First-principles data

r2SCAN+rVV10 run on clean Cu(111) surface, reaction [CH3O3S]* + HfCp(NMe2)3 → NMe2* + [CH3O3S]Hf(C5H5)(NMe2)2* (HfCp(NMe2)3 = (cyclopentadienyl)tris(dimethylamido)hafnium) at a full inhibitor layer of methanesulfonic acid (bound by MeSO3H → CH3SO3* + ½ H2; 5.4 per nm²), less one molecule per cell,, surface cell area 1.48 nm² (remark: an unconfirmed saddle; the reference layer relaxed to a lower form) finished: partial charge of the reacting Cu atom at the transition state from Bader analysis = 0.14 e, partial charge of the reacting O atom at the transition state from Bader analysis = -1.43 e, partial charge of the reacting Hf atom at the transition state from Bader analysis = 2.51 e, partial charge of the reacting N atom at the transition state from Bader analysis = -1.16 e